GGA-PBE run on TiWN2 (Cm), neutral Ti vacancy (site 1 of 2), 24-atom cell (remark: doubtful) finished: density of states within about 0.4 eV of the Fermi level = 0.250 states/eV per atom